r²SCAN+rVV10 run on Q³ α-cristobalite SiO2(101) surface (4.9 SiOH nm⁻²), band of the torsion of OH bonded to Si (one mode per cell) at the reacting site after the step Hf-O-H* + ZrCl4 → Hf-O-ZrCl3* + HCl (earlier: HfCl4 binds at O-H and loses Cl as HCl, then H2O replaces the grafted group's Cl with OH, releasing HCl (three times)), cell covering 1.6 square nanometres (remark: not checked against measurements; the product may have lower forms; less sure, as it couples to atoms that were held) finished: absolute IR intensity A per cell (E-field perpendicular to the surface) = 0.2 km/mol
transition-state theory on r²SCAN-D4//PBE0-D3(BJ) run on the gas-phase reaction Ni(dmamp)2 + HF → NiF(dmamp) + Hdmamp, dmamp: 1-dimethylamino-2-methyl-2-propoxo (remark: not checked against measurements; the saddle lies below the separated products; a ground state's spin is unsure; the program warned about an electronic state; the reactants first form a complex; the products need a change of spin; the barrier from the reactants' complex may be much higher) finished: log10 of the pseudo-first-order rate coefficient (s⁻¹) at 200 °C under 100 Pa of the co-reactant = 5.6, log10 of the pseudo-first-order rate coefficient (s⁻¹) at 300 °C under 100 Pa of the co-reactant = 5.1, log10 of the pseudo-first-order rate coefficient (s⁻¹) at 400 °C under 100 Pa of the co-reactant = 4.8
r²SCAN on HSE06 geometries run on silicon (Si), nearest-neighbor Sb_Si–C_i pair, charge +2, spin 1/2, about Cs symmetry, nucleus: Si with 1 C at 1.77 Å and 2 Si at 2.29 Å, 1.77 Å from the atom with the most spin finished: spin density integrated over the atom's Voronoi cell = 0.005 electrons
DD-PBE0 on HSE06 geometries run on hafnon (hafnium silicate), V_O center, Q = +1, S = 1/2, point group ~Cs (remark: this charge is never the stable one) finished: total hafnium spin population = 0.12 electrons, total oxygen spin population = 0.34 electrons, total silicon spin population = 0.54 electrons
binary-encounter-Bethe (BEB) theory on Hartree-Fock orbitals with an ωB97M-V threshold run on gaseous CrCl2, name: chromium dichloride (remark: not checked against measurements; Hartree-Fock's electronic state may differ from DFT's) finished: total electron-impact ionization cross section Q_ion(12 eV) = 0.105 Å², total electron-impact ionization cross section Q_ion(15 eV) = 1.40 Å², total electron-impact ionization cross section Q_ion(20 eV) = 3.79 Å², total electron-impact ionization cross section Q_ion(30 eV) = 6.74 Å², total electron-impact ionization cross section Q_ion(50 eV) = 9.06 Å², total electron-impact ionization cross section Q_ion(70 eV) = 9.50 Å²
GGA-PBEsol run on SrTiO3 (perovskite, 4 f.u. cell, 1 La in place of Sr, 1 Al in place of Ti), lowest arrangement found, (110) film at -2% biaxial strain, space group Pm (remark: not checked against measurements; for one orientation of the dopants; its symmetry isn't settled) finished: energy cost of straining the stress-free cell = 62.5 meV per formula unit, mean in-plane stress (positive for tension) = -7.7 GPa
r²SCAN+rVV10//rev-vdW-DF2 run on SiH3Br adsorbed on Si-terminated TaSi2(10-12) (remark: the same calculation in rev-vdW-DF2 missed its lab check) finished: E_ads (negative if bound) = -0.35 eV, formation energy referenced to gas-phase SiH4, HBr and H2 = -1.12 eV
PBEsol ΔSCF on r²SCAN+rVV10 geometries run on bare Ru(0001), Si atom (bonded to H, and to 3 Ru of the surface) of intact adsorbed SiH2, coverage 0.99 per nm² (remark: not checked against measurements; partly dissociated, with a bond stretched by over 18%; at best metastable, as a reacted form is lower) finished: Si 2p3/2 CLS relative to Si coordinated to 2 H in an isolated SiH2 molecule, with the pre-adsorption surface work function added = -3.92 eV
rev-vdW-DF2 run on CH3CH(CH3)NCHCNC(CH2)CH3* → CH3CH(CH3)NCHCNC(CH2)CH2* + H* on Ni(111) (remark: this method missed its lab check) finished: barrier height from the adsorbed reactant to the transition state = 0.54 eV
r²SCAN+rVV10//rev-vdW-DF2 run on HCO adsorbed on the Ir(111) surface precovered with 5.8 × 10^14 CH/cm², 1.03 nm² of surface per periodic cell (remark: the same calculation in rev-vdW-DF2 missed its lab check on clean surfaces) finished: formation energy referenced to gas-phase CH4, H2O and H2 = 1.51 eV, ΔE_ads relative to the clean surface (positive = weaker adsorption) = 0.32 eV
r²SCAN on HSE06 geometries run on InGaZnO4 [P2/m], vacancy of In, Ga and Zn ordered in rows, charge -1, spin 1, on the In site with 6 O at a mean 2.19 Å, about C2h symmetry, nucleus: Zn with 5 O at 1.96 to 2.21 Å, 2.02 Å from the atom with the most spin, mean of 2 alike (remark: this charge is never the stable one; the isotropic part lacks core polarization) finished: ⁶⁷Zn Fermi contact parameter a = -12.8 MHz, b(⁶⁷Zn) (hyperfine convention A∥ = a + 2b) = 1.94 MHz
r²SCAN run on PZT 50/50 (Pb2ZrTiO6) [No. 160], Sn_Zr center (remark: this charge state isn't settled) finished: closest tin–oxygen distance, charge state +1 = 2.02 Å, displacement of Sn from the lattice site in charge state +1 = 0.15 Å, closest tin–oxygen distance, charge state 0 = 2.03 Å, displacement of Sn from the lattice site in charge state 0 = 0.11 Å, closest tin–oxygen distance, charge state -2 = 2.20 Å, displacement of Sn from the lattice site in charge state -2 = 0.19 Å
RPBE run on one Rh adatom on Rh(111) with substitutional Pt at x = 0.25 in the first atomic layer (remark: not checked against measurements; functionals disagree on its spin; the added element's arrangement is assumed) finished: E_d (hopping, easiest direction) = 0.182 eV
rev-vdW-DF2 run on In in place of one Si atom 0.5 Å below the Si-terminated tetragonal WSi2(112) surface (remark: this method missed its lab check on pure metals) finished: formation energy of substitutional In at the Si site relative to InH3(g) − 3/2 H2(g) and Si(s) = -1.80 eV, energy of the impurity at this site relative to the same kind of site 4.4 Å deep (negative means more stable here) = -2.04 eV
HSE06 ΔSCF on r²SCAN geometries run on a-InGaZnO (In:Ga:Zn = 2:1:1), In atom (neighbours O at 2.04, 2.14, 2.23 and 2.31 Å; H at 1.86 Å; nearest metal In at 3.13 Å; 1.86 Å from the defect) at an O vacancy holding two H (charge 0; as two H on metals; the missing O was bonded to 3 In and 1 Zn; nearest metals In at 2.0 Å, In at 2.2 Å, In at 2.3 Å, Zn at 3.1 Å and Ga at 3.6 Å) (remark: not checked against measurements; a learned potential made the glass) finished: In 3d BE shift vs. mean In BE of the defect-free film = 0.33 eV
DD-PBE0 on HSE06 geometries run on alpha-Al2O3 [R-3c], C on Al's site next to a vacancy of Al, charge +3, spin 5/2, about C1 symmetry, nucleus: O with 4 Al at 1.87 to 1.98 Å, 4.9 Å from the atom with the most spin, mean of 2 alike finished: ¹⁷O A_iso = -6.07 MHz, axial component of the ¹⁷O hyperfine tensor, (A∥ − A_iso)/2 = -4.56 MHz, C_Q(¹⁷O) = 3.13 MHz, spin density integrated over the atom's Voronoi cell = 0.129 electrons
PBE0-D3(BJ)//ωB97X-D3(BJ) run on formation of RuH(dmbd)(CH3)(CO)2 by gas-phase oxidative addition of CH4 to Ru(dmbd)(CO)2, dmbd: 2,3-dimethylbutadiene (remark: the same calculation in ωB97M-V missed its lab check on activation energies) finished: relative enthalpy ΔH of the singlet TS in step 1 of 2 at 298 K (separated reactants as zero) = 38.9 kJ/mol
HSE06//r²SCAN+rVV10 run on rearranged, initially bare β-Si3N4(0001) with 5.3 N/nm² each replaced by 3 F, removal of one surface atom as SiF4(g), simulation cell with a 1.50 nm² cross-section parallel to the surface (remark: not checked against measurements; a rebuilt layer, which a real surface needn't reach; an upper bound) finished: ΔE_rem (minimum over sites found, any ligands supplied by the surface) = 1.18 eV
rev-vdW-DF2 on r²SCAN+rVV10 geometries run on one Mo atom on free-standing monolayer 1T-PtSe2 with one Se vacancy in the upper face (remark: not checked against measurements; from below, a trap on the path costs more to leave; assumes that the spin changes freely; this method shows no barrier at that structure) finished: through-sheet diffusion barrier from below, starting at the landing site = -0.05 eV
B2GP-PLYP-D3(BJ)//ωB97X-D3(BJ) run on the gas-phase dissociative electron attachment e⁻ + RhH(OAc)2 → RhH(OAc) + OAc⁻ (remark: not checked against measurements) finished: thermodynamic threshold (T = 0 K) = 0.98 eV
r²SCAN run on O-deficient t-Hf0.5Zr0.5O2 (P42/nmc) with 1.56% of O sites vacant and uncompensated, fully relaxed Hf16Zr16O63 supercell, one special quasi-random structure (remark: not checked against measurements) finished: shortest lattice parameter of the pseudocubic cell = 5.073 Å, intermediate pseudocubic lattice parameter = 5.073 Å, largest pseudocubic lattice parameter = 5.208 Å
LAK on r²SCAN geometries run on a-InGaZnO (In:Ga:Zn = 1:3:2), O atom (neighbours In at 2.11 Å (which has 5 O), Ga at 2.12 Å (5 O), Zn at 2.18 Å (5 O), In at 2.24 Å (3 O); 2.36 Å from the defect) at an O vacancy holding one H (charge -1; as H on metal; the missing O was bonded to 2 In, 1 Ga and 1 Zn; nearest metals In at 2.0 Å, In at 2.2 Å, Ga at 2.2 Å, Zn at 2.3 Å and Ga at 3.5 Å) (remark: such values missed their lab check; a learned potential made the glass; metals trap two of the electrons, and in HSE06 such forms are almost never as stable as charge +1) finished: ¹⁷O quadrupolar coupling constant C_Q = -2.84 MHz, asymmetry parameter η of the electric field gradient tensor = 0.58
B2GP-PLYP-D3(BJ)//ωB97X-D3(BJ) run on gas-phase dissociative electron attachment e⁻ + SiBr(OMe)3 → SiBr(OMe)2⁻ + OCH3 (remark: not checked against measurements) finished: thermodynamic threshold (T = 0 K) = 3.06 eV
ωB97M-V//ωB97X-D3(BJ) run on gaseous TeEtF, name: ethylfluorotellurium finished: Te 5p character of the added electron's orbital in the geometry-optimised anion = 76 %, F 2p character of the added electron's orbital in the geometry-optimised anion = 16 %, weight of the relaxed anion's excess-electron orbital outside the span of the occupied free-atom shells = 6 %, root-mean-square (RMS) radius of the orbital occupied by the extra electron in the geometry-optimized anion = 1.9 Å